Simulation summary

formula	symmetry	method	K0 [GPa]
ErMoO4F	P21/c	DFT (r2SCAN)	98